{"formula": "K6Hf12N17", "sg": "#10", "xc": "r2SCAN", "shear modulus [GPa]": 82, "Young's modulus [GPa]": 204}
{"formula": "YGe", "sg": "#63", "xc": "r2SCAN", "shear modulus [GPa]": 57, "Young's modulus [GPa]": 139}
{"formula": "Ti2Fe2Os2AlSb", "sg": "#115", "xc": "r2SCAN", "shear modulus [GPa]": 133, "Young's modulus [GPa]": 335}
{"formula": "LiScHf4Zr15O39", "sg": "P1", "xc": "r2SCAN", "shear modulus [GPa]": 92, "Young's modulus [GPa]": 239}